Calculated properties

DFT (LDA) run on YLaInSn (F-43m, cubic) finished: density of states within about 0.2 eV of the Fermi level = 0.857 states/eV per atom, mean Fermi velocity = 4.038 10⁵ m/s
HISS run on SrMgInAl2 (Imm2, orthorhombic) finished: density of states within about 0.2 eV of the Fermi level = 0.214 states/eV per atom
DFT (r2SCAN) run on NiBi2 (C2/m), +2.4% uniaxial strain along [001], other dimensions held finished: density of states within about 0.2 eV of the Fermi level = 0.473 states/eV per atom, energy relative to the unstrained cell = 2.754 meV/atom, uniaxial stress, positive in tension = 1.492 GPa
DFT-PBEsol run on V2NSb (P6_3/mmc, hexagonal) finished: density of states within about 0.2 eV of the Fermi level = 1.125 states/eV per atom, shear modulus (Hill average) = 30.73 GPa, Young's modulus (Hill average) = 86.28 GPa, elastic constant C11 = 198.1 GPa, elastic constant C12 = 149.7 GPa, elastic constant C13 = 93.70 GPa